We ran DFT-PBEsol on the (010) surface of In3AlGaAs5 in Cm (8.4 Å film) and found that its ionization energy is 5.03 eV.
When the (11-20) surface of In3GaAlSb5 in R3m (9.0 Å film) is calculated with DFT-PBEsol, the ionization energy is 4.65 eV.
We ran DFT-PBE on the (10-10) facet of hexagonal-diamond Ge in #194 (10.4 Å film, hydrogen-capped) and found that its ionization energy is 3.79 eV.
We ran HSE06@PBE on the (100) surface of Sn2GeSiO8 in Cmm2 (9.6 Å film) and found that its ionization energy is 8.34 eV.
When an ultrathin sheet of AlNbN2Br2 in #6 (2 layers) is calculated with DFT-r2SCAN (remark: doubtful), the ionization energy is 5.60 eV.
We ran DFT-PBEsol on the (11-20) facet of Pb3SSeTe in #156 (6.4 Å film) and found that its ionization energy is 4.34 eV.
We ran DFT-PBEsol on the (010) facet of GeSiO4 in #65 (6.1 Å film) and found that its ionization energy is 8.00 eV.
When an ultrathin sheet of 6H-CdI2 in #156 (2 layers) is calculated with DFT-HSE06, the ionization energy is 6.93 eV.
We ran PBE0@PBE on the (001) facet of scheelite-type NaO4I (11.7 Å film) and found that its ionization energy is 9.94 eV.
We ran PBE+D3(BJ) on an ultrathin sheet of β-V2O5 in #11 (2 layers) and found that its ionization energy is 8.74 eV.
We ran optB88-vdW on an ultrathin sheet of InGaS2 in #186 (1 layer) (remark: doubtful) and found that its ionization energy is 6.50 eV.
When the (010) facet of SnS in #62 (4.0 Å film) is calculated with PBE0@PBE, the ionization energy is 5.91 eV. Experimentally, SnS (Pnma) has an ionisation energy of 4.71 eV (single crystal, 300 K, XPS).
When the (010) facet of HfZrO4 in #7 (10.1 Å film) is calculated with DFT-PBEsol, the ionization energy is 7.10 eV.
When a sheet of InGaSeTe in P3m1 (1 layer) is calculated with DFT (LDA) (remark: doubtful), the ionization energy is 5.07 eV.
We ran PBE+D3 on the (11-20) surface of AlB2P3 in P3m1 (3.4 Å film) and found that its ionization energy is 5.66 eV.
We ran DFT-PBE on the (010) surface of In2AlPAs2 in Cm (4.2 Å film) and found that its ionization energy is 5.37 eV.
When the (100) facet of Si2CN4 in #41 (13.8 Å film) is calculated with DFT (LDA), the ionization energy is 6.86 eV.
We ran DFT-PBE on the (110) facet of Li4C2PN3 in #38 (6.0 Å film) and found that its ionization energy is 4.72 eV.
When the (11-20) facet of geikielite (MgTiO3) in #148 (7.6 Å film) is calculated with DFT-PBEsol, the ionization energy is 6.88 eV.
We ran r²SCAN+rVV10 on an ultrathin sheet of BiSbTe3 in #160 (1 layer) (remark: doubtful) and found that its ionization energy is 5.34 eV.
When the (11-20) facet of CuPt-ordered GaAlAs2 (8.1 Å film) is calculated with DFT-r2SCAN, the ionization energy is 5.47 eV.
When the (010) facet of GeSiN2O in #9 (8.5 Å film) is calculated with DFT-PBE, the ionization energy is 6.56 eV.
We ran DFT-r2SCAN on the (11-20) surface of Ba2PCl in R-3m (4.6 Å film) and found that its ionization energy is 3.02 eV.
When an ultrathin sheet of HfZrS4 in #12 (2 layers) is calculated with HSE06@PBE, the ionization energy is 6.94 eV.
When an ultrathin sheet of WMoTe4 in #51 (2 layers) is calculated with rSCAN, the ionization energy is 4.92 eV.
We ran PBE0@PBE on an ultrathin sheet of SnBiSbS4 in #160 (1 layer) (remark: doubtful) and found that its ionization energy is 6.40 eV.
When an ultrathin sheet of CdI2-type HfS2 (5 layers) is calculated with HSE06@PBE, the ionization energy is 6.77 eV.
We ran DFT-PBE on the (0001) facet of Mg2Pt3O8 in #166 (9.7 Å film) and found that its ionization energy is 7.01 eV.
When the (100) facet of SiGe in #51 (9.8 Å film, hydrogen-capped) is calculated with DFT-PBEsol, the ionization energy is 4.50 eV.
We ran PBE0@PBE on an ultrathin sheet of Sb8Te7S5 (remark: doubtful) and found that its ionization energy is 5.71 eV.
We ran DFT-r2SCAN on the (11-20) facet of In5P4As in #160 (8.5 Å film) and found that its ionization energy is 5.39 eV.
When the (100) facet of Cs2S3 in #36 (15.1 Å film) is calculated with DFT-PBE, the ionization energy is 3.83 eV.